| Formula | Case | Theory | C 2p share of the extra electron's orbital in the rearranged anion [%] | O 2p share of the extra electron's orbital in the rearranged anion [%] | F 2p share of the extra electron's orbital in the rearranged anion [%] | H 1s share of the extra electron's orbital in the rearranged anion [%] | Root-mean-square radius of the extra electron's orbital in the rearranged anion [Å] |
|---|---|---|---|---|---|---|---|
| gaseous (CF3)2CHOH | name: hexafluoroisopropanol | ωB97M-V//ωB97X-D3(BJ) | 36 | 33 | 15 | 11 | 1.8 |